Relaxed structures from a DFT study of these cases:
- a 2-atom Al cluster on α-cristobalite SiO2(101) with 2.4 OSiMe3 and 2.4 OH per nm²
- a single Al adatom on α-cristobalite SiO2(101) with 2.4 OSiMe3 and 2.4 OH per nm²
- a 3-atom Al cluster on α-cristobalite SiO2(101) with 2.4 OSiMe3 and 2.4 OH per nm²
- a 4-atom Al cluster on α-cristobalite SiO2(101) with 2.4 OSiMe3 and 2.4 OH per nm²
- a 5-atom Al cluster on α-cristobalite SiO2(101) with 2.4 OSiMe3 and 2.4 OH per nm²
- a 6-atom Al cluster on α-cristobalite SiO2(101) with 2.4 OSiMe3 and 2.4 OH per nm²

They can include metastable forms and reference structures, such as a clean host or a free molecule. Learned potentials proposed many of the starting structures, and made any amorphous part.

A slab (Al6C12H48O64Si36), relaxed in r2SCAN+rVV10 with the first 40 atoms held:
166
Lattice="12.8567 0 0 -2.0524 12.6918 0 0 0 30.6" pbc="T T F"
H 7.08 2.814 2
H 3.353 5.987 2
H -0.375 9.16 2
H 8.755 12.333 2
H 1.73 0.184 2.474
H 10.859 3.357 2.474
H 7.132 6.53 2.474
H 3.405 9.703 2.474
O 5.86 1.102 3.332
O 2.133 4.275 3.332
O 11.262 7.448 3.332
O 7.535 10.621 3.332
Si 6.589 2.542 3.355
Si 2.862 5.715 3.355
Si -0.866 8.888 3.355
Si 8.264 12.061 3.355
Si 2.254 0.294 3.843
O 9.266 0.518 3.774
Si 11.383 3.467 3.843
O 5.539 3.691 3.774
Si 7.656 6.64 3.843
O 1.812 6.864 3.774
Si 3.929 9.813 3.843
O 10.942 10.037 3.774
O 0 2.816 3.898
O 9.129 5.989 3.898
O 5.402 9.162 3.898
O 1.675 12.335 3.898
Si 5.232 0.017 4.345
O 2.383 1.84 4.29
Si 1.505 3.19 4.345
O 11.512 5.013 4.29
Si 10.634 6.363 4.345
O 7.785 8.186 4.29
Si 6.907 9.536 4.345
O 4.058 11.358 4.29
O 7.806 2.577 4.414
O 4.078 5.75 4.414
O 0.351 8.923 4.414
O 9.48 12.096 4.414
Si 9.103 1.722 4.836
Si 5.377 4.892 4.847
Si 1.649 8.069 4.839
O 10.41 2.671 4.867
O 6.682 5.845 4.866
O 2.957 9.016 4.865
Si 10.778 11.235 4.855
O -0.774 12.191 4.866
O 5.284 0.64 5.834
O 10.674 6.999 5.828
O 6.946 10.151 5.845
O 1.512 3.796 5.855
O 8.88 1.121 6.312
O 5.178 4.296 6.334
O 1.43 7.487 6.323
O 10.588 10.64 6.346
O 9.634 5.064 7.24
O 2.124 11.409 7.226
Si 4.842 0.188 7.317
O 0.489 1.895 7.332
Si 10.261 6.553 7.322
O 5.9 8.217 7.256
Si 6.522 9.706 7.338
Si 1.128 3.377 7.372
O 11.096 0.574 7.653
O 7.385 3.775 7.71
O 3.646 6.945 7.651
Si 9.597 1.155 7.754
Si 5.872 4.324 7.794
Si 2.149 7.531 7.765
O -0.104 10.1 7.784
Si -1.615 10.668 7.828
O 3.737 1.217 7.881
O 9.145 7.563 7.902
O 5.401 10.713 7.925
O 0.035 4.385 8.015
O 6.116 0.228 8.306
Si 12.546 0.878 8.307
O 9.68 2.663 8.34
O 2.433 3.437 8.322
Si 8.877 4.063 8.264
O 11.555 6.616 8.28
Si 5.112 7.227 8.267
O 7.782 9.759 8.342
Si 1.397 10.427 8.295
O 5.916 5.831 8.39
O 2.22 9.035 8.366
O -1.552 12.179 8.409
O 8.727 0.229 8.739
Si 3.654 2.513 8.845
O 5.02 3.376 8.779
O 1.302 6.598 8.76
O 10.355 9.745 8.81
Si 5.316 12.049 8.836
Si -0.071 5.755 8.875
Si 9.009 8.851 8.878
O 12.424 1.458 9.818
O 8.891 4.657 9.772
O 5.043 7.836 9.769
O 1.44 11.069 9.785
H 12.064 2.341 9.94
H 8.448 5.493 9.942
H 4.653 8.707 9.893
H 1.084 11.954 9.914
O 3.418 1.997 10.347
O -0.3 5.464 10.44
O 8.738 8.335 10.367
H 0.104 8.562 10.415
O 5.127 11.656 10.385
H 7.703 2.114 10.701
H 11.271 8.286 10.835
H 6.007 1.713 10.981
H 9.905 0.188 11.228
H 4.01 4.932 11.244
C -0.565 8.217 11.208
H 1.02 3.718 11.327
C 7.01 1.643 11.404
H 2.354 6.794 11.4
H 6.4 9.831 11.41
H 7.026 5.996 11.6
Si -0.082 6.501 11.738
Si 5.442 12.57 11.745
H 5.329 3.901 11.798
Si 3.204 2.658 11.864
Si 8.175 8.157 11.916
H 0.832 2.082 11.959
C 4.286 4.171 11.978
H -0.46 8.922 12.036
C 1.397 3.011 12.068
H 8.706 5.693 12.087
H 5.725 8.372 12.126
C 7.278 12.549 12.097
C 7.848 6.35 12.231
C 1.706 6.566 12.249
C 6.568 9.062 12.165
H 7.035 2.233 12.325
H 7.655 11.576 12.414
H 2.053 5.639 12.703
H 9.739 9.859 12.793
H 3.4 11.731 12.822
H 3.257 0.409 12.884
H 9.522 0.582 12.904
H 10.675 5.811 12.87
H 4.225 4.633 12.967
H 1.836 7.365 12.984
C 3.7 1.381 13.119
H 1.184 3.412 13.063
C 11.738 5.808 13.116
H 10.351 8.242 13.137
C 9.446 8.847 13.087
H 6.571 9.543 13.145
C 4.448 11.81 13.118
H 4.779 1.254 13.185
H 12.026 4.772 13.311
H 7.515 6.232 13.267
H 4.8 10.805 13.35
H -0.985 6.37 14.044
H 4.496 12.407 14.032
H 3.336 1.672 14.109
H 9.027 8.91 14.095
Al 12.082 0.422 14.339
Al 10.037 2.407 14.96
Al 7.656 12.324 15.769
Al 12.389 2.364 16.003
Al 10.018 12.354 16.786
Al 9.993 1.605 17.386

A slab (Al6C12H48O64Si36), relaxed in r2SCAN+rVV10 with the first 40 atoms held:
166
Lattice="12.8567 0 0 -2.0524 12.6918 0 0 0 30.6" pbc="T T F"
H 7.08 2.814 2
H 3.353 5.987 2
H -0.375 9.16 2
H 8.755 12.333 2
H 1.73 0.184 2.474
H 10.859 3.357 2.474
H 7.132 6.53 2.474
H 3.405 9.703 2.474
O 5.86 1.102 3.332
O 2.133 4.275 3.332
O 11.262 7.448 3.332
O 7.535 10.621 3.332
Si 6.589 2.542 3.355
Si 2.862 5.715 3.355
Si -0.866 8.888 3.355
Si 8.264 12.061 3.355
Si 2.254 0.294 3.843
O 9.266 0.518 3.774
Si 11.383 3.467 3.843
O 5.539 3.691 3.774
Si 7.656 6.64 3.843
O 1.812 6.864 3.774
Si 3.929 9.813 3.843
O 10.942 10.037 3.774
O 0 2.816 3.898
O 9.129 5.989 3.898
O 5.402 9.162 3.898
O 1.675 12.335 3.898
Si 5.232 0.017 4.345
O 2.383 1.84 4.29
Si 1.505 3.19 4.345
O 11.512 5.013 4.29
Si 10.634 6.363 4.345
O 7.785 8.186 4.29
Si 6.907 9.536 4.345
O 4.058 11.358 4.29
O 7.806 2.577 4.414
O 4.078 5.75 4.414
O 0.351 8.923 4.414
O 9.48 12.096 4.414
Si 9.103 1.722 4.834
Si 5.377 4.892 4.848
Si 1.648 8.069 4.841
O 10.411 2.671 4.866
O 6.681 5.846 4.865
O 2.957 9.015 4.865
Si 10.778 11.235 4.854
O -0.774 12.19 4.865
O 5.279 0.635 5.835
O 1.529 3.803 5.848
O 10.673 7.001 5.83
O 6.924 10.152 5.846
O 8.878 1.116 6.305
O 5.19 4.296 6.336
O 1.429 7.487 6.327
O 10.588 10.641 6.344
O 9.599 5.076 7.216
O 2.126 11.405 7.242
Si 4.838 0.187 7.32
O 0.481 1.889 7.287
Si 10.244 6.556 7.32
O 5.872 8.232 7.273
Si 6.503 9.719 7.344
Si 1.119 3.371 7.352
O 11.096 0.562 7.642
Si 9.604 1.158 7.741
O 3.628 6.934 7.68
O 7.376 3.77 7.761
Si 5.862 4.325 7.805
Si 2.132 7.526 7.778
O -0.107 10.099 7.787
Si -1.616 10.672 7.827
O 3.727 1.215 7.878
O 9.139 7.575 7.908
O 0.02 4.385 7.965
O 5.399 10.731 7.957
O 6.11 0.244 8.309
Si 12.548 0.882 8.281
O 9.705 2.672 8.306
O 2.405 3.425 8.328
Si 8.886 4.063 8.26
O 11.528 6.597 8.293
Si 5.098 7.229 8.281
O 7.776 9.773 8.329
Si 1.391 10.423 8.306
O 5.906 5.835 8.396
O 2.207 9.028 8.38
O -1.546 12.186 8.4
O 8.727 0.255 8.737
Si 3.633 2.508 8.843
O 4.992 3.382 8.778
O 1.272 6.599 8.769
O 10.351 9.756 8.811
Si -0.088 5.731 8.859
Si 9 8.87 8.875
Si 5.316 12.08 8.852
O 12.439 1.491 9.78
O 8.962 4.654 9.767
O 5.041 7.833 9.788
O 1.426 11.061 9.797
H 12.05 2.364 9.89
H 4.637 8.697 9.915
H 1.074 11.948 9.925
H 8.439 5.433 9.981
O 3.389 1.987 10.346
O -0.309 5.362 10.408
O 8.718 8.384 10.372
O 5.136 11.731 10.411
H 7.66 2.191 10.618
H -0.045 8.434 10.555
H 5.972 1.78 10.932
H 11.1 8.129 10.855
H 3.724 4.992 11.028
H 6.776 6.089 11.043
H 9.889 0.445 11.278
C 6.981 1.74 11.347
C -0.761 8.053 11.289
H 6.338 9.886 11.288
H 0.869 3.553 11.415
H 5.156 4.122 11.586
Si 5.454 12.688 11.747
Si 3.165 2.705 11.835
C 4.101 4.314 11.799
Si -0.296 6.32 11.775
H 2.148 6.766 11.775
Si 7.999 8.096 11.836
C 7.418 6.327 11.898
H 0.857 1.903 12.038
H 8.211 5.583 11.984
C 9.332 0.021 12.117
C 1.342 2.878 12.13
C 6.52 9.195 12.11
H 7.008 2.369 12.243
H 5.618 8.596 12.248
H -0.719 8.723 12.151
H 7.695 11.727 12.329
H 10.388 5.43 12.55
C 1.414 6.43 12.513
H 4.05 4.836 12.758
H 6.782 6.223 12.784
H 1.762 5.494 12.947
H 3.412 11.874 12.873
H 3.47 0.55 13.029
H 9.519 0.656 12.989
C 11.399 5.478 12.959
H 6.673 9.79 13.015
H 1.153 3.257 13.138
H 11.735 4.451 13.124
H 9.591 9.496 13.091
C 4.468 11.945 13.139
H 4.924 1.549 13.171
C 3.834 1.573 13.152
H 10.1 7.806 13.16
C 9.235 8.465 13.174
H 1.381 7.184 13.308
H 4.817 10.937 13.366
H 11.354 5.977 13.929
H 4.551 12.545 14.049
H 3.479 1.93 14.124
H 8.749 8.357 14.149
Al 7.227 4.168 15.207
Al 3.828 6.879 15.225
Al 5.402 8.721 15.905
Al 6.571 6.438 15.98
Al 4.557 4.683 16.125
Al 5.706 2.381 16.168

A slab (Al6C12H48O64Si36), relaxed in r2SCAN+rVV10 with the first 40 atoms held:
166
Lattice="12.8567 0 0 -2.0524 12.6918 0 0 0 30.6" pbc="T T F"
H 7.08 2.814 2
H 3.353 5.987 2
H -0.375 9.16 2
H 8.755 12.333 2
H 1.73 0.184 2.474
H 10.859 3.357 2.474
H 7.132 6.53 2.474
H 3.405 9.703 2.474
O 5.86 1.102 3.332
O 2.133 4.275 3.332
O 11.262 7.448 3.332
O 7.535 10.621 3.332
Si 6.589 2.542 3.355
Si 2.862 5.715 3.355
Si -0.866 8.888 3.355
Si 8.264 12.061 3.355
Si 2.254 0.294 3.843
O 9.266 0.518 3.774
Si 11.383 3.467 3.843
O 5.539 3.691 3.774
Si 7.656 6.64 3.843
O 1.812 6.864 3.774
Si 3.929 9.813 3.843
O 10.942 10.037 3.774
O 0 2.816 3.898
O 9.129 5.989 3.898
O 5.402 9.162 3.898
O 1.675 12.335 3.898
Si 5.232 0.017 4.345
O 2.383 1.84 4.29
Si 1.505 3.19 4.345
O 11.512 5.013 4.29
Si 10.634 6.363 4.345
O 7.785 8.186 4.29
Si 6.907 9.536 4.345
O 4.058 11.358 4.29
O 7.806 2.577 4.414
O 4.078 5.75 4.414
O 0.351 8.923 4.414
O 9.48 12.096 4.414
Si 9.103 1.722 4.835
Si 5.377 4.892 4.848
Si 1.648 8.069 4.841
O 10.41 2.671 4.867
O 6.681 5.846 4.867
O 2.957 9.016 4.866
Si 10.778 11.235 4.854
O -0.774 12.191 4.866
O 5.284 0.637 5.835
O 1.522 3.805 5.849
O 10.672 7.005 5.828
O 6.929 10.153 5.845
O 8.882 1.114 6.308
O 5.188 4.293 6.335
O 1.431 7.484 6.326
O 10.59 10.639 6.344
O 9.616 5.074 7.222
O 2.142 11.405 7.244
Si 4.85 0.189 7.323
O 0.496 1.89 7.302
Si 10.253 6.558 7.321
O 5.889 8.23 7.277
Si 6.515 9.719 7.346
Si 1.129 3.374 7.358
O 11.107 0.565 7.639
Si 9.612 1.156 7.743
O 7.386 3.767 7.735
O 3.642 6.934 7.662
Si 5.873 4.32 7.799
Si 2.145 7.524 7.772
O -0.095 10.099 7.774
Si -1.605 10.67 7.823
O 3.738 1.214 7.883
O 9.146 7.571 7.914
O 0.03 4.382 7.988
O 5.409 10.728 7.957
O 6.126 0.246 8.308
Si 12.558 0.879 8.288
O 9.71 2.67 8.307
O 2.427 3.436 8.317
Si 8.89 4.06 8.256
O 11.547 6.608 8.281
Si 5.109 7.223 8.276
O 7.793 9.777 8.326
Si 1.402 10.421 8.302
O 5.919 5.83 8.389
O 2.22 9.027 8.373
O -1.536 12.183 8.399
O 8.741 0.248 8.741
Si 3.646 2.511 8.844
O 5.012 3.376 8.78
O 1.292 6.595 8.767
O 10.366 9.75 8.809
Si -0.077 5.741 8.863
Si 9.012 8.87 8.876
Si 5.327 12.076 8.856
O 12.444 1.478 9.791
O 8.942 4.646 9.766
O 5.038 7.818 9.785
O 1.43 11.051 9.797
H 12.057 2.351 9.906
H 4.648 8.688 9.914
H 1.072 11.935 9.929
H 8.43 5.433 9.972
O 3.391 1.997 10.346
O -0.31 5.407 10.419
O 8.731 8.389 10.375
O 5.144 11.718 10.411
H 0.003 8.509 10.511
H 7.711 2.17 10.676
H 11.159 8.194 10.856
H 6.013 1.774 10.951
H 3.864 4.959 11.057
H 6.861 6.058 11.199
H 9.908 0.34 11.304
C -0.691 8.127 11.264
H 6.349 9.871 11.325
C 7.013 1.714 11.384
H 0.926 3.636 11.416
H 2.25 6.73 11.565
H 5.241 4.04 11.661
Si 3.189 2.696 11.847
C 4.188 4.27 11.842
Si -0.204 6.402 11.756
Si 5.459 12.65 11.765
Si 8.052 8.124 11.861
H 0.853 1.991 12.046
H 8.391 5.62 12.01
C 7.563 6.331 11.995
C 1.373 2.948 12.133
H -0.631 8.803 12.122
C 6.516 9.143 12.119
H 5.636 8.499 12.172
C 7.282 12.646 12.151
H 7.032 2.329 12.29
C 1.552 6.502 12.375
H 7.671 11.659 12.401
H 10.519 5.57 12.687
H 4.12 4.805 12.793
H 3.406 11.796 12.834
H 1.893 5.593 12.869
H 7.007 6.203 12.931
H 3.359 0.512 12.984
H 9.527 0.613 13.004
C 11.552 5.621 13.038
H 9.621 9.632 13.026
H 4.884 1.391 13.12
C 3.801 1.501 13.13
H 1.198 3.336 13.14
H 1.62 7.331 13.09
H 6.596 9.685 13.064
C 4.45 11.895 13.134
H 11.884 4.6 13.239
H 10.176 7.963 13.168
C 9.292 8.598 13.164
H 4.819 10.898 13.378
H 11.567 6.171 13.983
H 4.486 12.498 14.045
H 3.508 1.849 14.124
H 8.822 8.528 14.15
Al 6.11 3.932 15.331
Al 4.262 8.026 15.488
Al 8.331 5.159 15.662
Al 2.074 6.788 15.944
Al 6.299 6.739 16.046
Al 4.112 5.182 16.08

A slab (Al6C12H48O64Si36), relaxed in r2SCAN+rVV10 with the first 40 atoms held:
166
Lattice="12.8567 0 0 -2.0524 12.6918 0 0 0 30.6" pbc="T T F"
H 7.08 2.814 2
H 3.353 5.987 2
H -0.375 9.16 2
H 8.755 12.333 2
H 1.73 0.184 2.474
H 10.859 3.357 2.474
H 7.132 6.53 2.474
H 3.405 9.703 2.474
O 5.86 1.102 3.332
O 2.133 4.275 3.332
O 11.262 7.448 3.332
O 7.535 10.621 3.332
Si 6.589 2.542 3.355
Si 2.862 5.715 3.355
Si -0.866 8.888 3.355
Si 8.264 12.061 3.355
Si 2.254 0.294 3.843
O 9.266 0.518 3.774
Si 11.383 3.467 3.843
O 5.539 3.691 3.774
Si 7.656 6.64 3.843
O 1.812 6.864 3.774
Si 3.929 9.813 3.843
O 10.942 10.037 3.774
O 0 2.816 3.898
O 9.129 5.989 3.898
O 5.402 9.162 3.898
O 1.675 12.335 3.898
Si 5.232 0.017 4.345
O 2.383 1.84 4.29
Si 1.505 3.19 4.345
O 11.512 5.013 4.29
Si 10.634 6.363 4.345
O 7.785 8.186 4.29
Si 6.907 9.536 4.345
O 4.058 11.358 4.29
O 7.806 2.577 4.414
O 4.078 5.75 4.414
O 0.351 8.923 4.414
O 9.48 12.096 4.414
Si 1.65 8.075 4.829
Si 10.773 11.236 4.847
Si 9.101 1.716 4.852
O 10.408 2.671 4.869
Si 5.375 4.891 4.86
O 6.686 5.836 4.866
O 2.96 9.017 4.864
O -0.775 12.187 4.866
O 5.313 0.633 5.842
O 10.714 6.961 5.84
O 7.002 10.15 5.835
O 1.47 3.802 5.851
O 8.869 1.141 6.341
O 1.407 7.509 6.307
O 10.52 10.635 6.321
O 5.166 4.336 6.369
O 1.941 11.498 7.136
O 9.454 5.128 7.25
O 5.8 8.262 7.188
Si 4.758 0.226 7.304
O 0.305 1.959 7.313
Si 0.983 3.428 7.349
Si 10.171 6.588 7.304
Si 6.469 9.733 7.297
O 3.549 7.007 7.74
O 9.057 7.667 7.729
O 5.352 10.804 7.744
O 10.957 0.568 7.838
Si 9.466 1.174 7.845
O 3.7 1.346 7.787
Si 2.064 7.619 7.77
O -0.211 10.087 7.766
Si -1.703 10.698 7.805
O 7.23 3.836 7.936
Si 5.718 4.416 7.891
O -0.081 4.497 7.941
Si 1.278 10.503 8.231
Si 12.454 0.915 8.335
Si 8.766 4.108 8.282
Si 5.029 7.349 8.286
O 2.149 9.143 8.321
O -1.603 12.226 8.328
O 5.929 0.14 8.416
O 9.543 2.716 8.368
O 2.246 3.46 8.351
O 5.795 5.933 8.448
O 11.347 6.605 8.402
O 7.652 9.753 8.398
O 1.133 6.734 8.72
O 8.518 0.293 8.798
Si 3.492 2.555 8.841
Si 8.936 8.859 8.823
O 10.247 9.806 8.796
Si 5.195 11.985 8.843
O 4.806 3.504 8.861
Si -0.178 5.813 8.888
O 5.008 8.088 9.725
O 1.303 11.205 9.692
O 12.336 1.516 9.824
O 8.906 4.832 9.812
H 4.837 9.037 9.779
H 0.917 12.081 9.803
H 8.758 5.796 9.87
H 0.151 2.072 10.226
O 3.143 1.913 10.268
O 8.769 8.139 10.254
O 5.078 11.262 10.276
O -0.251 5.526 10.471
H 0.722 8.697 10.503
H 2.829 7.049 10.91
H -0.966 8.374 10.902
H 2.61 5.309 11.02
H 5.22 0.774 11.11
H 7.789 11.017 11.065
H 9.545 10.852 11.2
C 0.062 8.279 11.261
H 2.408 10.187 11.392
H 0.819 3.588 11.476
C 2.36 6.259 11.5
Al 9.182 3.968 11.555
Si 0.509 6.503 11.621
H 6.822 1.205 11.713
C 8.592 10.581 11.665
H 6.023 8.319 11.829
Si 8.495 8.732 11.812
Si 4.491 11.487 11.835
C 5.957 0.548 11.88
Si 2.75 1.998 11.89
H -0.292 12.448 12.003
H 0.259 2.04 12.149
C 1.076 2.764 12.148
H 3.696 9.176 12.072
C 3.219 10.161 12.117
Al 9.901 1.634 12.179
H 6.963 6.891 12.24
H 0.166 8.901 12.154
H 4.991 2.998 12.277
H 1.438 12.32 12.345
C 6.896 7.977 12.38
C 2.607 0.244 12.499
H 2.829 6.269 12.487
H 8.568 11.066 12.642
C 4.007 3.067 12.742
H 3.699 4.114 12.708
H 9.975 7.038 12.756
H 10.77 8.628 12.836
H 5.543 0.806 12.856
C 9.821 8.105 12.942
H 2.79 10.259 13.118
H 6.543 12.077 13.125
H 1.08 3.185 13.158
H 6.239 10.332 13.201
C 5.764 11.31 13.168
C -0.079 6.013 13.317
H 6.738 8.147 13.447
Al 7.516 3.843 13.528
H -0.036 4.934 13.474
H 11.757 6.357 13.501
H 2.38 0.251 13.569
H 4.122 2.797 13.795
Al 10.129 4.161 13.852
H 9.491 8.201 13.98
H 0.557 6.484 14.072
H 5.231 11.448 14.116
Al 10.78 1.862 14.562
Al 8.587 2.711 15.521

A slab (Al6C12H48O64Si36, net moment 2 μB), relaxed in r2SCAN+rVV10 with the first 40 atoms held:
166
Lattice="12.8567 0 0 -2.0524 12.6918 0 0 0 30.6" pbc="T T F"
H 7.08 2.814 2
H 3.353 5.987 2
H -0.375 9.16 2
H 8.755 12.333 2
H 1.73 0.184 2.474
H 10.859 3.357 2.474
H 7.132 6.53 2.474
H 3.405 9.703 2.474
O 5.86 1.102 3.332
O 2.133 4.275 3.332
O 11.262 7.448 3.332
O 7.535 10.621 3.332
Si 6.589 2.542 3.355
Si 2.862 5.715 3.355
Si -0.866 8.888 3.355
Si 8.264 12.061 3.355
Si 2.254 0.294 3.843
O 9.266 0.518 3.774
Si 11.383 3.467 3.843
O 5.539 3.691 3.774
Si 7.656 6.64 3.843
O 1.812 6.864 3.774
Si 3.929 9.813 3.843
O 10.942 10.037 3.774
O 0 2.816 3.898
O 9.129 5.989 3.898
O 5.402 9.162 3.898
O 1.675 12.335 3.898
Si 5.232 0.017 4.345
O 2.383 1.84 4.29
Si 1.505 3.19 4.345
O 11.512 5.013 4.29
Si 10.634 6.363 4.345
O 7.785 8.186 4.29
Si 6.907 9.536 4.345
O 4.058 11.358 4.29
O 7.806 2.577 4.414
O 4.078 5.75 4.414
O 0.351 8.923 4.414
O 9.48 12.096 4.414
Si 1.652 8.075 4.827
Si 10.773 11.237 4.845
Si 9.103 1.717 4.852
O 10.407 2.673 4.868
Si 5.372 4.89 4.854
O 6.686 5.833 4.867
O 2.96 9.018 4.863
O -0.774 12.186 4.866
O 5.319 0.635 5.843
O 7.025 10.158 5.827
O 1.452 3.798 5.853
O 10.702 6.945 5.853
O 8.891 1.148 6.349
O 5.126 4.323 6.348
O 1.433 7.498 6.305
O 10.526 10.631 6.318
O 1.99 11.467 7.117
O 5.892 8.22 7.168
Si 4.788 0.202 7.308
O 0.351 1.939 7.339
O 9.532 5.088 7.314
Si 10.225 6.561 7.339
Si 6.519 9.708 7.286
Si 1.022 3.41 7.37
O 3.621 7.013 7.709
O -0.174 10.075 7.722
O 5.374 10.745 7.738
O 3.727 1.297 7.828
O 7.252 3.782 7.773
Si 5.743 4.372 7.841
Si 2.124 7.598 7.753
O 9.1 7.611 7.816
Si -1.665 10.687 7.787
O 10.99 0.599 7.869
Si 9.482 1.16 7.854
O -0.037 4.456 8.014
Si 1.312 10.477 8.205
O 2.333 3.467 8.303
Si 8.74 4.077 8.275
Si 5.108 7.311 8.26
O 2.188 9.12 8.31
O -1.564 12.208 8.322
O 5.977 0.103 8.402
Si 12.501 0.9 8.366
O 9.516 2.687 8.438
O 5.853 5.883 8.413
O 11.433 6.6 8.402
O 7.715 9.754 8.371
O 1.224 6.685 8.705
O 8.563 0.227 8.787
Si 3.536 2.542 8.849
O 4.879 3.455 8.843
Si 8.982 8.862 8.843
O 10.305 9.789 8.79
Si 5.228 11.933 8.83
Si -0.106 5.801 8.918
O 5.124 8.033 9.708
O 1.329 11.177 9.669
O 8.648 4.829 9.793
H 8.59 5.803 9.793
H 4.934 8.978 9.778
H 0.801 11.97 9.808
O 12.58 1.462 9.873
O 3.183 1.967 10.292
O 8.795 8.232 10.309
H 0.719 8.732 10.307
O 5.127 11.201 10.259
H 11.8 1.775 10.36
O -0.163 5.594 10.521
H 2.989 7.039 10.776
H -0.911 8.371 10.864
H 4.824 0.283 10.981
H 2.689 5.32 10.991
H 7.676 11.087 11.035
C 0.144 8.351 11.147
H 9.445 11.057 11.111
H 2.62 9.732 11.156
H 0.922 3.641 11.329
C 2.5 6.308 11.42
H 6.325 1.043 11.516
Al 8.386 4.061 11.603
Si 0.664 6.618 11.596
C 8.529 10.738 11.62
C 5.599 0.255 11.743
Si 8.561 8.888 11.841
Si 4.416 11.327 11.774
H -0.597 12.588 11.783
Si 2.705 1.987 11.884
H 6.131 8.352 11.914
Al 9.459 1.747 12.047
H 0.283 9.046 11.977
C 3.311 9.849 11.989
C 1.119 2.919 12.121
H 3.89 8.929 12.099
H 0.29 2.214 12.16
H 1.06 12.192 12.273
C 2.312 0.23 12.379
H 4.993 2.816 12.403
H 2.998 6.347 12.392
H 7.135 7.004 12.433
Al 11.026 3.76 12.51
C 7.017 8.092 12.492
H 8.507 11.25 12.584
H 5.161 0.491 12.714
H 10.281 7.379 12.741
H 10.863 9.051 12.773
C 4.007 2.886 12.863
H 3.752 3.947 12.925
C 9.991 8.417 12.927
H 2.716 9.965 12.9
H 1.16 3.444 13.078
H 6.326 12.174 13.145
H 6.221 10.409 13.236
C 5.639 11.324 13.17
H 1.982 0.223 13.422
C 0.218 6.322 13.377
H 6.843 8.332 13.543
Al 7.486 2.848 13.637
H -0.835 6.459 13.617
H 0.528 5.353 13.766
H 4.087 2.511 13.886
H 0.779 7.083 13.934
Al 9.143 4.837 14.041
H 9.7 8.491 13.978
H 5.059 11.415 14.094
Al 10.26 2.426 14.531
